At the HSE06 on r2SCAN geometries level, an O atom (bonded to 4 In at 2.15 to 2.63 Å) in amorphous indium gallium zinc oxide with an atomic ratio of In:Ga:Zn = 10:1:1 (defect-free, melt-quenched sample 2) (remark: such values missed their lab check; a learned potential made the glass) shows a ¹⁷O quadrupolar coupling constant C_Q of 0.87 MHz.
According to ωB97M-V//ωB97X-D3(BJ), the gas-phase dissociative electron attachment e⁻ + SiCl3(OiPr) → SiCl2(OiPr) + Cl⁻ (remark: not checked against measurements) has a thermodynamic threshold energy at 0 K of 1.32 eV.
At the HSE06 level, O on N's site next to P on Si's site in β-Si3N4 (P63/m) (charge -1, spin 1/2, on the N site with 3 Si at a mean 1.73 Å, about C1 symmetry, nucleus: P with 2 N at 1.74 to 1.76 Å, part of the defect and with the most spin) (remark: this charge is never the stable one) shows an integrated spin magnetization in the atom's Voronoi volume of 0.576 electrons, a s-projected spin magnetization within the atom's PAW sphere of 0.022 electrons, a Np↑ − Np↓ in the atom's PAW sphere of 0.355 electrons and a d-projected spin magnetization within the atom's PAW sphere of 0.012 electrons.
According to rev-vdW-DF2, the band of the less bonded N-H stretch of hydrogen-bonded NH2 bonded to Al (one mode per cell) at the reacting site after the step N-H* + SiMe3(NMe2) → N-SiMe3* + HNMe2 on AlN(10-10) passivated with one NH2 group on every outermost Al and one H atom on every outermost N (0.9 nm² surface cell) (remark: the product may have lower forms) has a mean internuclear distance r of the bonds taking part in the stretch of 1.019 Å.
According to rev-vdW-DF2, the reaction Rh(MeCp)* → Rh(cyclo[C(CH2)CHCHCHCH])* + H* on Rh(111) (remark: this method missed its lab check) has an activation energy from the adsorbed reactant of 0.85 eV.
According to rev-vdW-DF2, the band of the symmetric Ge-H stretch of GeH3 bonded to Ge (one mode per cell) at the reacting site after the step GeH4(g) → GeH3* + H* (at neighbouring atoms of two dimers in one row (bare Ge and bare Ge)) on adsorbate-free Si(001)-(2x1) (2.4 nm² surface cell) (remark: not checked against measurements; the product may have lower forms) has an IR intensity per cell from the dynamic dipole normal to the surface of 26 km/mol.
At the PBE0-D3(BJ)//ωB97X-D3(BJ) level, the reactant complex for MoOCl4(g) + SiH(OSiH3)3(g) → MoO(Si(OSiH3)3)Cl3(g) + HCl(g) (singlet; second reactant: a molecular model of a hydride; surface modeled: silica) (remark: not checked against measurements) shows a 298 K enthalpy referenced to the isolated reactants of -41.4 kJ mol⁻¹.
According to optB88-vdW on rev-vdW-DF2 geometries, an ordered monolayer of the silanetriol C18H40O3Si (O-H* + R-Si(OH)3 → O-Si(OH)2R* + H2O, R = octadecyl) on surface-hydroxylated alpha-Al2O3(0001) with bridged OH groups at an areal density of 15.3 nm⁻² (2-molecule cell, 3.41 molecules/nm²) (remark: this kind of calculation missed its lab check; such changes were mostly too negative; the silanes aren't cross-linked) has a surface-dipole contribution to the work function change on coating (vacuum-level step, no band bending) of 1.00 eV.
At the r2SCAN on r2SCAN+rVV10 geometries level, a Zn atom (bonded to 2 C, and to 2 Si and Ni of the surface) of intact adsorbed ZnMe2 on clean (010)-oriented NiSi surface (Pnma convention, b shorter than a and c) (areal coverage of 0.89 per square nanometer) (remark: the thin slab distorts; the surface is metastable, as it has a lower form; at best metastable, as a reacted form is lower) shows a ground-state Bader charge of Zn of 0.61 e, a Bader charge of Zn with the core hole (hole charge included) of 1.03 e and a number of electrons gained by the adsorbate on core-hole formation from Bader analysis, which overestimates the charge transfer of 0.66.
According to r2SCAN+rVV10, the etch step (*O)2SiF2 + HCl(g) → (*O)SiClF2 + *OH (HCl breaking the Si-O back bond; once the site has reacted with 1 HF) on SiO2(101) (α-cristobalite, 4.9 F/nm²) (cell area 1.63 nm²) (remark: not checked against measurements) has an energy change on adsorption of the intact reactant (negative if bound) of -0.22 eV, a reaction energy ΔEr (product relative to isolated reactants) of 0.32 eV and a ΔEr for the best of the sites examined (separated reactants to product) of -0.02 eV.
At the r²SCAN level, an O atom (bonded to 1 In, 1 Ga and 1 Zn at 1.85 to 2.19 Å) in amorphous indium gallium zinc oxide with an atomic ratio of In:Ga:Zn = 3:1:2 (defect-free, melt-quenched sample 7) (remark: such values missed their lab check; a learned potential made the glass) shows a ¹⁷O quadrupolar coupling constant C_Q of 4.44 MHz and an EFG asymmetry parameter η of 0.33.
According to DD-PBE0, vacant O site in amorphous InGaZnO4 (270 K/ps quench) (168-atom cell, configuration 6) (remark: a learned potential made the glass; not checked against measurements) has an E_CBM − ε(+2/0), each charge state in its own ground-state site of 0.22 eV.